First-principles data

- CaCuBi (space group F-43m), (110) surface, 7.0 Å film: SOGGA E_vac − E_VBM 3.84 eV
- Ca2SrTe3(010) surface (space group #71), d_slab = 12.8 Å: hybrid DFT (HSE06) E_vac − E_VBM 5.08 eV
- Pb3Sn2S2Te3 (space group Cm), (010) surface, 6.5 Å film: DFT (PBEsol) E_vac − E_VBM 4.46 eV
- PdF4 (space group #64), two-dimensional structure, number of layers: 2: HSE06+D3(BJ) E_vac − E_VBM 10.73 eV
- BeZn2SeTe2 (space group P3m1), (11-20) surface, 10.2 Å film: HISS E_vac − E_VBM 6.18 eV
- wurtzite BP(10-10) surface, d_slab = 13.8 Å: HSE06@PBE E_vac − E_VBM 5.34 eV
- PdBaO3(100) surface (space group #12), d_slab = 14.6 Å: DFT (r2SCAN) E_vac − E_VBM 4.00 eV
- Ga3PAs2 (space group Cmc21), (010) surface, 10.2 Å film: BEEF-vdW E_vac − E_VBM 5.15 eV
- SrS3(100) surface (space group #113), d_slab = 13.3 Å: DFT (r2SCAN) E_vac − E_VBM 5.46 eV
- Zn2Hg2SeTe3(11-20) surface (space group #156), d_slab = 8.7 Å: WC E_vac − E_VBM 5.30 eV
- BiSrLi(100) surface (space group #62), d_slab = 8.1 Å: WC E_vac − E_VBM 3.64 eV
- LuNaPo2(11-20) surface (space group #166), d_slab = 4.4 Å: PBEsol+D3 E_vac − E_VBM 4.99 eV
- Mo4TiS8Se2 (space group #8), two-dimensional structure, 1-layer: DFT (r2SCAN) (remark: doubtful) E_vac − E_VBM 5.90 eV
- Bi2OSF2(110) surface (space group #26), d_slab = 3.4 Å: DFT (r2SCAN) E_vac − E_VBM 6.28 eV
- Cd4SnS4Se (space group R3m), (11-20) surface, 7.8 Å film: DFT (PBEsol) E_vac − E_VBM 4.73 eV
- LuSeO3F(010) surface (space group #11), d_slab = 10.3 Å: DFT (r2SCAN) E_vac − E_VBM 6.99 eV
- GaSF (space group #156), two-dimensional structure, number of layers: 2: PBEsol+D3+SOC (remark: doubtful) E_vac − E_VBM 3.90 eV
- MgCdSSe (space group Pm), (010) surface, 6.2 Å film: DFT (r2SCAN) E_vac − E_VBM 6.20 eV
- SnZrS4 (space group #15), two-dimensional structure, 1-layer: DFT (LDA) E_vac − E_VBM 6.88 eV
- AlGa2BAs4(11-20) surface (space group #160), d_slab = 5.8 Å: r2SCAN+D4 E_vac − E_VBM 4.88 eV
- GeSSe, two-dimensional structure: DFT (LDA) (remark: doubtful) E_vac − E_VBM 4.71 eV
- Ag2CdSiS3Te (space group Cm), (010) surface, 7.9 Å film: DFT (PBEsol) E_vac − E_VBM 5.84 eV
- ordered Hf0.5Zr0.5S2 (space group #12), two-dimensional structure, number of layers: 2: r2SCAN+D3(BJ) E_vac − E_VBM 6.73 eV
- MnCu2SiS4(100) surface (space group #121), d_slab = 10.6 Å: DFT (r2SCAN) E_vac − E_VBM 6.29 eV
- AuCsF6(11-20) surface (space group #148), d_slab = 8.0 Å: DFT (r2SCAN) E_vac − E_VBM 9.16 eV
- Cs2TiBr5I (space group I4mm), (100) surface, 15.3 Å film: vdW-DF3-opt2 E_vac − E_VBM 6.17 eV
- BiAgOSe(101) surface (space group #129), d_slab = 11.0 Å: N12 E_vac − E_VBM 4.60 eV
- AuGaSe2 (space group P42/m), (101) surface, 13.2 Å film: DFT (PBEsol) E_vac − E_VBM 5.89 eV
- Ca2NCl (space group P63/mmc), (11-20) surface, 3.6 Å film: HISS E_vac − E_VBM 3.59 eV
- CdMg2Se3(010) surface (space group #9), d_slab = 12.7 Å: DFT (r2SCAN) E_vac − E_VBM 6.44 eV
- Mo4S5Se2Te, substitutional Sb on the Se site (site 2 of 2) in a sheet, 1/8 substitution: r2SCAN+rVV10 (remark: doubtful) E_vac − E_VBM 5.38 eV
- GeSc2Te4(100) surface (space group #119), d_slab = 8.8 Å: DFT (PBEsol) E_vac − E_VBM 4.68 eV